Task: estimate the DFT (PBE) result for the (11-20) surface of Ga4AlSb5 [R3m] (8.7 Å film) (remark: doubtful: it includes the strain energy of another functional's geometry).
Answer: surface energy per unit area 0.48 J m⁻²

Task: estimate the PET-OMat-S (machine-learned potential) result for a (110) slab of NbMo [Pm$\bar{3}$m] (film 9.1 angstroms in thickness).
Answer: surface energy per unit area 2.53 J m⁻²

Task: estimate the PET-OMat-S (machine-learned potential) result for a (010) slab of HfTiGe$_2$ [Amm2] (film 7.6 angstroms in thickness).
Answer: surface energy per unit area 1.48 J m⁻²

Q: What does MACE-MPA-0+D3(BJ) (machine-learned potential) give for a (010) slab of SrCa$_3$O$_4$ [C2/m] (film 8.6 angstroms in thickness)?
A: The surface energy per unit area is 1.69 J m⁻².

Task: estimate the WC result for a (001) slab of rock salt ZnO [Fm$\bar{3}$m] (film 6.4 angstroms in thickness) (remark: doubtful: it includes the strain energy of another functional's geometry).
Answer: surface energy per unit area 0.78 J m⁻²

Task: estimate the PET-OMat-S (machine-learned potential) result for a (010) slab of TaNbC$_2$ [R$\bar{3}$m] (film 7.9 angstroms in thickness).
Answer: surface energy per unit area 2.84 J m⁻²

Task: estimate the DFT (PBE) result for a (100) slab of TiFeB$_2$ [Pmn2$_1$] (film 6.0 angstroms in thickness) (remark: not the ground state).
Answer: surface energy per unit area 3.00 J m⁻²

Q: What does PET-MAD-S 1.6 (machine-learned potential) give for a (11$\bar{2}$0) slab of HgZnS$_2$ [P3m1] (film 7.9 angstroms in thickness)?
A: The surface energy per unit area is 0.26 J m⁻².

Q: What does DFT (PBE) give for the (11-20) surface of In3Ga2P4As [R3m] (8.2 Å film)?
A: The surface energy per unit area is 0.50 J m⁻².

Q: What does DFT (PBEsol) give for a (001) slab of anatase-type SnO$_2$ (film 10.4 angstroms in thickness) (remark: doubtful: it includes the strain energy of another functional's geometry)?
A: The surface energy per unit area is 1.69 J m⁻².

Task: estimate the MACE-MPA-0 (machine-learned potential) result for a (100) slab of CaLi$_2$ [I4/mmm] (film 17.1 angstroms in thickness).
Answer: surface energy per unit area 0.44 J m⁻²

Task: estimate the PET-MAD-S 1.6 (machine-learned potential) result for a (100) slab of MgInAl$_2$Si$_2$ [Pmn2$_1$] (film 7.9 angstroms in thickness).
Answer: surface energy per unit area 0.73 J m⁻²

Task: estimate the DFT (PBEsol) result for a (11$\bar{2}$0) slab of Li$_2$Mg$_4$CoAu [R$\bar{3}$m] (film 6.8 angstroms in thickness).
Answer: surface energy per unit area 1.03 J m⁻²

Task: estimate the PET-OMat-S (machine-learned potential) result for a (11$\bar{2}$0) slab of NiCo$_2$SiGe [P3m1] (film 5.7 angstroms in thickness).
Answer: surface energy per unit area 1.68 J m⁻²

Task: estimate the PET-OMat-S (machine-learned potential) result for a (10$\bar{1}$0) slab of Cu$_5$Zn [P$\bar{3}$m1] (film 4.4 angstroms in thickness).
Answer: surface energy per unit area 1.38 J m⁻²

Q: What does DFT (PBE) give for a (110) slab of chalcopyrite CuInSe$_2$ (film 10.2 angstroms in thickness) (remark: doubtful: it includes the strain energy of another functional's geometry)?
A: The surface energy per unit area is 0.39 J m⁻².

Task: estimate the WC result for the (11-20) surface of CuPt-ordered In2AsSb [R3m] (6.7 Å film).
Answer: surface energy per unit area 0.50 J m⁻²

Q: What does LDA (VWN) give for the (111) surface of PdAl2 [Fm-3m] (17.2 Å film) (remark: doubtful: it includes the strain energy of another functional's geometry)?
A: The surface energy per unit area is 1.21 J m⁻².

Task: estimate the DFT (PBEsol) result for a (10$\bar{1}$0) slab of W$_2$Mo [P$\bar{3}$m1] (film 3.9 angstroms in thickness).
Answer: surface energy per unit area 3.65 J m⁻²

Task: estimate the DFT-LDA result for a (0001) slab of GaP [R$\bar{3}$m] (film 12.6 angstroms in thickness).
Answer: surface energy per unit area 1.67 J m⁻²
Experiment gives GaP (zinc-blende, F-43m) a surface energy of 1.9 J/m² ((110) face).

Q: What does DFT (PBEsol) give for a (11$\bar{2}$0) slab of ZrTiN$_2$ [P$\bar{6}$m2] (film 7.6 angstroms in thickness)?
A: The surface energy per unit area is 2.80 J m⁻².

Q: What does DFT (r2SCAN) give for a (11$\bar{2}$0) slab of wurtzite InSb (film 9.2 angstroms in thickness)?
A: The surface energy per unit area is 0.38 J m⁻².

Q: What does PET-OMat-S (machine-learned potential) give for the (11-20) surface of PdNi2 [P-3m1] (6.6 Å film)?
A: The surface energy per unit area is 1.85 J m⁻².

Q: What does PET-MAD-S 1.6 (machine-learned potential) give for the (110) surface of LiRhAl2 [Fm-3m] (6.4 Å film)?
A: The surface energy per unit area is 1.40 J m⁻².

Task: estimate the SevenNet-0 (machine-learned potential) result for a (100) slab of YCuAs$_2$ [P4/nmm] (film 3.9 angstroms in thickness).
Answer: surface energy per unit area 0.77 J m⁻²

Task: estimate the DFT (PBE) result for a (010) slab of AuAg [Pmmn] (film 6.1 angstroms in thickness) (remark: doubtful: it includes the strain energy of another functional's geometry).
Answer: surface energy per unit area 0.80 J m⁻²

Q: What does DFT (PBEsol) give for a (110) slab of B2 ScRu [Pm$\bar{3}$m] (film 9.1 angstroms in thickness) (remark: doubtful: it includes the strain energy of another functional's geometry)?
A: The surface energy per unit area is 2.20 J m⁻².

Q: What does r²SCAN+rVV10 give for a (11$\bar{2}$0) slab of BaHfN$_2$ [R3m] (film 9.1 angstroms in thickness) (remark: doubtful: it includes the strain energy of another functional's geometry)?
A: The surface energy per unit area is 0.86 J m⁻².

Task: estimate the WC result for a (110) slab of CoCuAl [I4mm] (film 6.0 angstroms in thickness) (remark: doubtful: it includes the strain energy of another functional's geometry).
Answer: surface energy per unit area 2.17 J m⁻²

Task: estimate the PET-OMat-S (machine-learned potential) result for the (11-20) surface of MnCu [R-3m] (6.4 Å film) (remark: not the ground state).
Answer: surface energy per unit area 1.74 J m⁻²

Task: estimate the DFT (PBE) result for a (001) slab of K$_3$Cl$_2$Br [Immm] (film 20.7 angstroms in thickness).
Answer: surface energy per unit area 0.27 J m⁻²

Q: What does DFT (PBEsol) give for a (11$\bar{2}$0) slab of BeZrB [P$\bar{6}$m2] (film 5.1 angstroms in thickness)?
A: The surface energy per unit area is 3.18 J m⁻².